Computed values

With transition-state theory on rev-vdW-DF2//r2SCAN+rVV10, we obtain for the reaction Ru(dmpd)* + H2 → RuH(dmpd)* + H* (with that H on an atom that held the fragment) on amorphous SiO2 with 4.1 OH per nm², carrying the product of O-H* + Ru(dmpd)2 → O-Ru(dmpd)* + Hdmpd (1.45 nm² cell, gas at 10 Pa) (remark: not checked against measurements; one patch of a glass that a learned potential made; the precursor's own reaction is doubtful; the product can fall back, so it assumes a further step that takes 1 s; the slab has a lower form) a log10 of net reaction events per site per second at 150 °C, disregarding competing reactions of -12.9, a log10 of net reaction events per site per second at 250 °C, disregarding competing reactions of -12.4, a log10 of net reaction events per site per second at 350 °C, disregarding competing reactions of -12.1 and a log10 of net reaction events per site per second at 450 °C, disregarding competing reactions of -11.9.
Calculations on the reaction [C6H17N2Si]* + RuCpEt(CO)2 → [C6H17N2Si]Ru(C5H5)Et(CO)* + CO (RuCpEt(CO)2 = dicarbonyl(cyclopentadienyl)(ethyl)ruthenium) at a full inhibitor layer of bis(dimethylamino)dimethylsilane (bound by SiMe2(NMe2)2 → SiC6H17N2* + ½ H2; 1.9 per nm²) on clean Ru(0001) surface (1.57 nm² cell, gas at 10 Pa) with transition-state theory on optB88-vdW//r2SCAN+rVV10 (remark: not checked against measurements; an unconfirmed saddle; with estimated vibrations) yield a log10 of net reaction events per site per second at 150 °C, disregarding competing reactions of -21.3, a log10 of net reaction events per site per second at 250 °C, disregarding competing reactions of -17.8 and a log10 of net reaction events per site per second at 350 °C, disregarding competing reactions of -15.4.
With transition-state theory on HSE06-D3(BJ)//r2SCAN+rVV10, we obtain for the reaction O-H* + Hf(NMe2)4 → O-Hf(NMe2)3* + HNMe2 (Hf(NMe2)4 = tetrakis(dimethylamido)hafnium) at a full inhibitor layer of acetic acid (bound by AcOH + OH* → C2H3O2* + H2O; 5.4 per nm²) on amorphous Al2O3 with 7.2 OH per nm² (1.11 nm² cell, gas at 10 Pa) (remark: not checked against measurements; a surface atom is drawn up, over an unknown barrier; one patch of a glass that a learned potential made; the reference layer relaxed to a lower form; the slab has a lower form; with estimated vibrations) a log10 of net reaction events per site per second at 150 °C, disregarding competing reactions of -21.8, a log10 of net reaction events per site per second at 250 °C, disregarding competing reactions of -18.7 and a log10 of net reaction events per site per second at 350 °C, disregarding competing reactions of -16.5.
Calculations on the reaction Mo(CO)6 → Mo(CO)5* + CO at a full inhibitor layer of butanoic acid (bound by nPrCOOH + NH2* → C4H7O2* + NH3; 4.3 per nm²), less one molecule per cell, on a-Si3N4 slab terminated by NH2 (4.3 nm⁻²) and NH (4.3 nm⁻²) (1.16 nm² cell, gas at 10 Pa) with transition-state theory on HSE06-D3(BJ)//r2SCAN+rVV10 (remark: not checked against measurements; an unconfirmed saddle; its edge-sharing tetrahedra may be unusually reactive; one patch of a glass that a learned potential made; the separated products may be too high; the slab has a lower form; with estimated vibrations) yield a log10 of net reaction events per site per second at 150 °C, disregarding competing reactions of -14.6, a log10 of net reaction events per site per second at 250 °C, disregarding competing reactions of -11.8 and a log10 of net reaction events per site per second at 350 °C, disregarding competing reactions of -10.0.
With transition-state theory on optB88-vdW//r2SCAN+rVV10, we obtain for the reaction C4H11OSi* → CH3* + C3H8OSi* at a full inhibitor layer of methoxytrimethylsilane (bound by SiMe3(OMe) → SiC4H11O* + ½ H2; 2.7 per nm²) on clean W(110) surface (1.48 nm² cell) (remark: r2SCAN+rVV10 missed its lab check on layers' densities and losses; a product that is written as adsorbed lies loose; other bonds change too; some of the layer's molecules broke further as it was packed; the product can fall back, so it assumes a further step that takes 1 s; the products may lie far above their lowest places) a log10 of net reaction events per site per second at 150 °C, disregarding competing reactions of -4.2, a log10 of net reaction events per site per second at 250 °C, disregarding competing reactions of -3.4, a log10 of net reaction events per site per second at 350 °C, disregarding competing reactions of -2.9 and a log10 of net reaction events per site per second at 450 °C, disregarding competing reactions of -2.5.
With transition-state theory on HSE06-D3(BJ)//r2SCAN+rVV10, we obtain for the reaction O-H* + HfCp(OMe)3 → O-Hf(C5H5)(OMe)2* + MeOH (HfCp(OMe)3 = (cyclopentadienyl)trimethoxohafnium) at a full inhibitor layer of bis(dimethylamino)dimethylsilane (bound by SiMe2(NMe2)2 + H* → SiC4H12N* + C2H7N; 1.7 per nm²) on amorphous HfO2 with 6.7 OH/nm² (1.19 nm² cell, gas at 10 Pa) (remark: not checked against measurements; from a constrained structure, not a true saddle; includes a rearrangement of the surface; one patch of a glass that a learned potential made; the top may be a constrained point on the way into the layer; with estimated vibrations) a log10 of net reaction events per site per second at 150 °C, disregarding competing reactions of -6.6, a log10 of net reaction events per site per second at 250 °C, disregarding competing reactions of -6.8 and a log10 of net reaction events per site per second at 350 °C, disregarding competing reactions of -6.9.
With transition-state theory on r2SCAN+rVV10, we obtain for the reaction [C2H5O]* + Mo(PhEt)2 → [C2H5O]Mo(PhEt)* + PhEt (Mo(PhEt)2 = bis(ethylbenzene)molybdenum) at a full inhibitor layer of ethanol (bound by EtOH → C2H5O* + ½ H2; 6.7 per nm²), less one molecule per cell, on bare TiN(100) slab (1.78 nm² cell, gas at 10 Pa) (remark: not checked against measurements; an unconfirmed saddle; the separated products may be too high; with estimated vibrations) a log10 of net reaction events per site per second at 150 °C, disregarding competing reactions of -21.2, a log10 of net reaction events per site per second at 250 °C, disregarding competing reactions of -17.5 and a log10 of net reaction events per site per second at 350 °C, disregarding competing reactions of -14.9.